Simulation summary

pristine (100) surface of TiN, reaction CH3O3S* + H2 → MeSO3H + H* at a full inhibitor layer of methanesulfonic acid (bound by MeSO3H → CH3SO3* + ½ H2; 5.6 per nm²), 1.78 nm² cell by rev-vdW-DF2//r2SCAN+rVV10 (remark: r2SCAN+rVV10 missed its lab check on layers' densities and losses) -> activation barrier relative to the adsorbed state 2.62 eV, E_TS relative to the separated reactants 2.56 eV, E(adsorbed products) − E(separated reactants) 2.04 eV, ΔE_rxn (separated reactants → separated products) 3.03 eV, ΔE_des (gaseous product) 1.00 eV
unpassivated a-HfO2 slab without adsorbates, reaction Ru(tmm)(CO)3 → Ru(tmm)(CO)2* + CO (Ru(tmm)(CO)3 = tricarbonyl(trimethylenemethane)ruthenium), 1.19 nm² cell by HSE06-D3(BJ)//r2SCAN+rVV10 (remark: r2SCAN+rVV10 missed its lab check on barriers; one patch of a glass that a learned potential made; the adsorbed molecule has a nearly broken bond) -> activation barrier relative to the adsorbed state 1.45 eV